tetragonal P4mm PbTiO3(001) ferroelectric capacitor with Pt(001) electrodes under short-circuit boundary conditions, 17 cation planes thick, ending in TiO2, fcc Pt strained to fit the film, abrupt single-domain model, with Hf in place of all the outermost cations at its top interface, polarized toward the top interface, at the interface that the polarization points toward by r²SCAN+rVV10 (remark: not checked against measurements) => areal density of contacts from the film's Hf to the electrode's Pt 26.6 per nm², shortest length of contacts from the film's Hf to the electrode's Pt 3.03 Å, mean length of contacts from the film's Hf to the electrode's Pt 3.03 Å